Computed values

| formula | case | functional | remark | O 1s binding energy (referenced to the vacuum level of the adsorbate-free surface, calibrated to one measured line) [eV] | O 1s BE shift from the substrate signal [eV] | ΔBE_initial(O 1s) vs. substrate peak [eV] | O 1s final-state shift vs. the substrate line [eV] |
|---|---|---|---|---|---|---|---|
| amorphous HfO2 with 6.7 F per nm² | O atom (in C2H3O2; bonded to C, and to Hf of the surface; one of 2 alike) of reacted acetic acid (split into C2H3O2 (on Hf) and H (on O)), coverage 0.84 per nm² | r2SCAN ΔSCF on r2SCAN+rVV10 geometries | its lab check passed, but had no case like this; one small patch, and a learned potential made the glass; the surface is metastable, as it has a lower form; other products may be lower | 537.87 | 2.24 | 1.09 | 1.15 |